Calculated properties

1. ordered InP<sub>0.4</sub>Sb<sub>0.6</sub> in #71: HSE D(E) averaged from about 0.2 eV below to about 0.2 eV above E<sub>F</sub> 0.432 states/eV per atom
2. Ca<sub>3</sub>MgIn<sub>12</sub> in #123, neutral calcium vacancy defect (VCa) (site 1 of 2), supercell of 32 atoms: r²SCAN D(E) averaged from about 0.4 eV below to about 0.4 eV above E<sub>F</sub> 0.471 states/eV per atom
3. HfCrCo in #38: r²SCAN unit-cell parameter a 8.203 angstrom, lattice parameter b 4.933 angstrom, c 8.215 angstrom
4. Co6NiAgCu4 in Cm: EAM (force field) Hill-averaged shear modulus G<sub>H</sub> 48.91 GPa, Young's modulus E in the Hill approximation 130.4 GPa, maximum zone-centre vibrational frequency of the computational cell 291.8 1/cm, mixing enthalpy with respect to Amm2 Co<sub>3</sub>AgCu<sub>2</sub> and Amm2 Co<sub>3</sub>NiCu<sub>2</sub> 13.31 meV per atom, polycrystalline Poisson's ratio ν (Hill average) 0.334, longitudinal sound speed in the polycrystalline material 4.673 km s⁻¹
5. Ti<sub>6</sub>CN<sub>2</sub>O<sub>3</sub> in #2, neutral titanium vacancy defect (VTi) (next to 1 C, 2 N and 3 O), supercell of 36 atoms: HSE D(E) averaged from about 0.4 eV below to about 0.4 eV above E<sub>F</sub> 0.271 states/eV per atom
6. Mg<sub>2</sub>ZnBN<sub>3</sub> in #139: LDA (remark: doubtful: it includes the strain energy of another functional's geometry) E<sub>form</sub> -0.78 eV/atom
7. TaAu5 in P4/mmm, (110) surface, 6.2 Å film: EAM (force field) γ<sub>surf</sub> 1.11 J/m^2
8. CsBe2I5 in C2, neutral Cs vacancy, 32-atom cell: r²SCAN net μ<sub>spin</sub> per cell 1 μ_B, maximum spin magnetic moment on a single atom 0.082 μ_B
9. tricopper germanide(111) slab in #221, thickness t = 14.8 Å: HISS calculated bandgap 0.00 eV
10. Al<sub>6</sub>SbPAs<sub>4</sub> in #8: LDA orientationally averaged effective hole mass (harmonic average) 0.234 m_0
11. Sc6Ag5Sn, (001) film, about 7 Å thick ({110} on the underlying cubic axes), with Cu for the outermost Ag: WC (remark: doubtful) D(E) averaged from about 0.2 eV below to about 0.2 eV above E<sub>F</sub> 1.255 states/eV per atom
12. RuNiCu<sub>8</sub>Al<sub>2</sub> in #156, platinum incorporated on the nickel sublattice (PtNi), on 1 of 4 sublattice sites: HISS D(E) averaged from about 0.4 eV below to about 0.4 eV above E<sub>F</sub> 0.294 states/eV per atom
13. Y<sub>3</sub>Ir<sub>2</sub>NiAl<sub>3</sub> in #189: MACE-MPA-0 (machine-learned potential) E<sub>form</sub> -0.80 eV/atom
14. V5W4 in P-3m1, Mo substituting for W (next to 8 V), 1 in 16: BEEF-vdW (remark: doubtful: it includes the strain energy of another functional's geometry) substitution energy -0.10 eV
15. IrCoNiAl<sub>3</sub> in #38: GGA-PBEsol (remark: without LO-TO splitting) top zone-centre optical mode 388 1/cm
16. InAl3PAs3 in Pmm2, Mg substituting for Al (site 3 of 3), 1 in 12: PET-OMAD-S (machine-learned potential) substitution energy 0.49 eV